Calculated properties

[r2SCAN meta-GGA] SiO2 in the α-cristobalite phase with 4.9 Cl atoms per nm² on its (101) facet, recoil ejection of O from the surface, kick along the outward normal to the O atom, which has 2 O-Si bonds to the surface and lies 1.87 Å below the highest atom, 1.63 nm² cell at 0 K: mean length of its O-Si bonds to the surface (before the kick) = 1.61 Å, QTAIM charge of the kicked O atom prior to the kick = -1.61 e, mean Bader charge on the bonded Si neighbors before the kick = 3.21 e